Calculated properties

Cu₂GeTe₃ (copper germanium telluride) (space group Immm) by PET-MAD-S 1.6 (machine-learned potential) => lowest optical phonon frequency at Γ (imaginary shown as negative) -34.85 1/cm
GaBr₂ (digallium tetrabromide) (space group P-3m1) by r2SCAN+rVV10 => electronic density of states near the Fermi level (within about 0.2 eV) 0.732 states/eV per atom, mean magnitude of the group velocity on the Fermi surface 3.119 10⁵ m/s, G_VRH 9.12 GPa, Young's modulus (Voigt–Reuss–Hill average) 24.31 GPa, relative energy vs. the Cm polymorph 221.6 meV atom⁻¹, polycrystalline Poisson's ratio ν (Hill average) 0.333